Cs2Li3H5 (space group C2/m) | r2SCAN+D4 | calculated min. direct gap: 3.547 eV
Ca2CdSbBi (space group Cmc2_1, No. 36) | DD-PBE0 | calculated min. direct gap: 0.500 eV
ScGaF6 (space group R-3, No. 148) | r2SCAN meta-GGA | calculated min. direct gap: 7.486 eV
Y2Ge2O7 (space group C2/m, No. 12), (001) biaxial strain, ε∥ = +2%, ε⊥ = 0 | DD-RSH-CAM | calculated min. direct gap: 7.703 eV